Calculated properties

| formula | space group | system | theory | remark | result |
|---|---|---|---|---|---|
| palladium adatom on free-standing single-layer 1T-HfS2 | - | - | dielectric-dependent range-separated hybrid r2SCAN | depends on the cell's size; such values missed their lab check | ε(+2/+1) − Ev 0.28 eV; Ec − ε(+2/+1) 2.77 eV; absolute (+2/+1) transition level (vacuum level = 0) -7.21 eV |
| free-standing GaSe monolayer with an Ga adatom | - | - | rev-vdW-DF2 | a carrier spreads over the cell; such values missed their lab check | ε(+1/0) − Ev 1.52 eV; Ec − ε(+1/0) 0.34 eV; absolute (+1/0) transition level (vacuum level = 0) -4.50 eV; ε(0/-1) − Ev 1.95 eV; Ec − ε(0/-1) -0.08 eV; absolute (0/-1) transition level (vacuum level = 0) -4.07 eV |
| β-Si3N4 | P63/m | interstitial Au | DD-RSH-CAM | a lower state may be missing; spin-orbit coupling matters here, and is left out; less sure for a partly filled d or f shell; a charge may not be stable; this method missed its lab check | ε(+1/0) − Ev 4.15 eV; Ec − ε(+1/0) 2.74 eV; ε(0/-1) − Ev 4.35 eV; Ec − ε(0/-1) 2.53 eV |
| beta-Ga2O3 | C2/m, #12 | iron interstitial | DD-RSH-CAM | a lower state may be missing; less sure for a partly filled d or f shell; the host's gap may be too wide; this method missed its lab check | ε(+3/+2) − Ev 3.57 eV; Ec − ε(+3/+2) 2.18 eV; ε(+2/+1) − Ev 5.34 eV; Ec − ε(+2/+1) 0.40 eV |
| 4H-SiC | - | molybdenum substituting for silicon, Si(k) site, total magnetization 2 μ_B (q = 0) and 3 μ_B (q = -1) | HISS | the spin is unsure; this method missed its lab check | ε(0/-1) − Ev 3.40 eV; Ec − ε(0/-1) 0.28 eV |
| cristobalite-like GeSe2 | I-42d, #122 | arsenic substituting for selenium | r2SCAN+rVV10 with HSE06 band edges | this method missed its lab check | ε(+1/0) − Ev 0.37 eV; Ec − ε(+1/0) 2.01 eV; ε(0/-1) − Ev 1.27 eV; Ec − ε(0/-1) 1.10 eV |
| W on Si's site in free-standing monolayer WSi2N4 | - | - | DFT-HSE06 | an unsure charge correction; such values missed their lab check | ε(-1/-2) − Ev 3.11 eV; Ec − ε(-1/-2) -0.47 eV; absolute (-1/-2) transition level (vacuum level = 0) -2.38 eV |
| Ru replacing one Pd atom in isolated 1L pentagonal PdSe2 | - | - | dielectric-dependent range-separated hybrid r2SCAN | such values missed their lab check | ε(+1/0) − Ev 0.21 eV; Ec − ε(+1/0) 2.59 eV; absolute (+1/0) transition level (vacuum level = 0) -6.09 eV; ε(0/-1) − Ev 1.88 eV; Ec − ε(0/-1) 0.92 eV; absolute (0/-1) transition level (vacuum level = 0) -4.42 eV |